a bilayer of α-In2Se3-type In2S3 (fourfold side up) on α-In2Se3-type In2S3 (fourfold side down) midway between AbBcA BaCcB and AbBcA CbAaC stacking, at +4% biaxial strain, sites lettered from the bottom, anions in capitals | HSE06-D3(BJ) on r2SCAN+rVV10 geometries (remark: not checked against measurements; sensitive to the layer spacing, which this method didn't relax) | relative energy ΔE (reference: AbBcA BaCcB stacking): 39.87 meV per unit cell